DFT results

LiF (space group Fm-3m), in shear on (001) along [110], other stresses relaxed by r2SCAN -> stiffness of the softest long-wavelength acoustic mode at a shear strain of 21% 6.8 GPa
Ni2Si (space group Pnma), Co2Si-type structure, axes b < a < c, in shear on (101) along [010], other stresses relaxed by r2SCAN -> stiffness of the softest long-wavelength acoustic mode at a shear strain of 17.5% 2.4 GPa